Computed values

At the optB88-vdW//rev-vdW-DF2 level, the bond-breaking step MoCl5* → MoCl4* + Cl* on chlorine-precovered molybdenum (110), 5.3 Cl nm⁻² (1.12 nm² cell) (remark: the same calculation in rev-vdW-DF2 missed its lab check on clean surfaces' barriers; the layer rearranges into a higher form than its reference, and a lower one may exist; it may split as it lands; the barrier may be too low, as DFT didn't follow the whole path) shows an activation energy from the adsorbed reactant of 0.28 eV and a reverse Ea relative to isolated adsorbed products of 1.40 eV.